First-principles data

* Ag at the Σ13 (431)[-111] symmetric tilt grain boundary in fcc Cu, substituting on the most compressed Cu site, one solute atom per 0.98 nm²: r2SCAN meta-GGA (remark: this method missed its lab check) segregation energy relative to a substitutional site in bulk Cu (negative = favorable segregation) 0.04 eV
* Ta segregant at the N-terminated Cu(111)/WC-type TaN(0001) coincidence interface, solute occupying the most compressed Cu site, one per 0.66 nm², surface cells matched 4:3, rotated by 30°, TaN strained -0.6% and -0.6%: r2SCAN meta-GGA (remark: not checked against measurements; an idealized interface, with no sites tried inside the TaN; the two sides sheared, so it depends on the coverage) segregation energy relative to a substitutional site in bulk Cu (negative = favorable segregation) 0.01 eV
* silver segregated at the Cu(111)∥Al-terminated wz-AlN(0001) coincidence interface, substitutional at the most loosely packed Cu site, 0.72 nm² per solute, 13:9 supercell matching, rotation 13.9°, in-plane strain in AlN of -2.2% and -2.2%: r2SCAN meta-GGA (remark: not checked against measurements; an idealized interface, with no sites tried inside the AlN) segregation energy relative to a substitutional site in bulk Cu (negative = favorable segregation) -0.27 eV
* Cl impurity at the coincidence interface of (111)-oriented Cu and (0001)-oriented Ti, solute coverage 1 atom per 0.66 nm², 4:3 coincidence cell, 30° rotation, Ti strained -0.6% and -0.6%: RPBE (remark: not checked against measurements; an idealized interface, with no sites tried inside the Ti; a lower, rearranged form isn't counted) segregation energy at the preferred site with respect to the substitutional position in bulk Cu (negative = exothermic) -1.28 eV
* Si at the coincidence interface of Cu(111) with N-terminated TiN(111), one solute atom per 0.66 nm², matched at 4:3 surface cells, rotated by 30°, TiN strained by -2.4% and -2.4%: DFT (PBEsol) (remark: not checked against measurements; an idealized interface, with no sites tried inside the TiN) segregation energy at the preferred site with respect to the substitutional position in bulk Cu (negative = exothermic) -0.36 eV
* Sn at the coincidence interface of Cu(111) with O-terminated α-Al2O3(0001), one solute atom per 0.72 nm², matched at 13:4 surface cells, rotated by 13.9°, Al2O3 strained by -4.2% and -4.2%: r2SCAN meta-GGA (remark: not checked against measurements; an idealized interface, with no sites tried inside the Al2O3; the host has moments that may be an artifact) segregation energy at the preferred site with respect to the substitutional position in bulk Cu (negative = exothermic) -1.74 eV
* F at the Cu(111)/α-quartz SiO2(0001) coincidence interface with O-terminated SiO2, area per solute 0.66 nm², supercell with 4:1 surface cells, rotation angle 0°, in-plane strains in SiO2 of 2.8% and 2.8%: r2SCAN meta-GGA (remark: not checked against measurements; an idealized interface, with no sites tried inside the SiO2) segregation energy at the preferred site with respect to the substitutional position in bulk Cu (negative = exothermic) -2.06 eV